At the PBEsol on HSE06 geometries level, Zn at the Ga position adjacent to Zn at the Ga position in monoclinic Ga2O3 (charge -1, spin 1/2, on the Ga site with 4 O at a mean 1.84 Å and the Ga site with 4 O at a mean 1.84 Å, about Cs symmetry, nucleus: Ga with 6 O at 1.89 to 2.11 Å, 3.54 Å from the atom with the most spin) shows a ⁶⁹Ga quadrupole coupling constant of -17.6 MHz and a N↑ − N↓ in the atom's Voronoi cell of 0.000 electrons. At the PBEsol on HSE06 geometries level, As on N's site next to Mn on Ga's site in wurtzite GaN [P63mc] (charge 0, spin 2, about C3v symmetry, nucleus: Ga with 3 N at 1.93 to 1.94 Å and 1 As at 2.30 Å, 3.86 Å from the atom with the most spin, mean of 3 alike) shows a ⁶⁹Ga quadrupole coupling constant of 8.17 MHz and a N↑ − N↓ in the atom's Voronoi cell of 0.009 electrons.